1. AsAu2HgP [No. 36]: r2SCAN+rVV10 enthalpy of formation -0.07 eV/atom
2. CHfPTa [No. 58]: PBEsol enthalpy of formation -1.04 eV/atom
3. LaLu2Si6N11 [P4bm]: r2SCAN enthalpy of formation -1.48 eV/atom
4. Ag3Ir5Sb2Sn6Zr8 [No. 217]: HSEsol enthalpy of formation -0.83 eV/atom
5. K3N3Os [No. 176]: r2SCAN enthalpy of formation -0.28 eV/atom
6. O26Sn7Ti6 [No. 113]: r2SCAN enthalpy of formation -2.52 eV/atom
7. Mo3Se4Te2 [No. 8]: r2SCAN+rVV10 enthalpy of formation -0.59 eV/atom
8. AgCuGeHgTe4 [No. 82]: r2SCAN enthalpy of formation -0.14 eV/atom